First-principles data

gas-phase dissociation SbH2Et → SbHEt + H | ωB97M-V//ωB97X-D3(BJ) (remark: not checked against measurements) | bond dissociation energy at 0 K: 2.80 eV
gas-phase dissociation EtCOMe → CH3C(O)CH2 + CH3, parent molecule: 2-butanone | ωB97M-V//ωB97X-D3(BJ) (remark: not checked against measurements) | bond dissociation energy at 0 K: 3.58 eV
gas-phase dissociation Ni(CO)3(NCMe) → Ni(CO)2(NCMe) + CO, NCMe: acetonitrile | r²SCAN-D4//ωB97X-D3(BJ) (remark: not checked against measurements) | bond dissociation energy at 0 K: 1.29 eV
the gas-phase dissociation AsHEt → AsEt + H | ωB97M-V//ωB97X-D3(BJ) (remark: not checked against measurements) | bond dissociation energy at 0 K: 2.91 eV
the gas-phase dissociation GaH(OtBu) → Ga(OtBu) + H | CCSD(T)//ωB97X-D3(BJ) (remark: not checked against measurements) | bond dissociation energy at 0 K: 1.01 eV
splitting of a free W(CF<sub>3</sub>)F<sub>5</sub> molecule into neutral W(CF<sub>3</sub>)F<sub>4</sub> and F fragments | B2GP-PLYP-D3(BJ)//ωB97X-D3(BJ) (remark: not checked against measurements) | bond dissociation energy at 0 K: 4.41 eV
gas-phase dissociation Mo(NtBu)Br2 → Mo(NtBu)Br + Br | B2GP-PLYP-D3(BJ)//ωB97X-D3(BJ) (remark: not checked against measurements) | bond dissociation energy at 0 K: 3.79 eV
the gas-phase dissociation CF2ClBr → CFClBr + F | ωB97M-V//ωB97X-D3(BJ) (remark: not checked against measurements) | bond dissociation energy at 0 K: 4.92 eV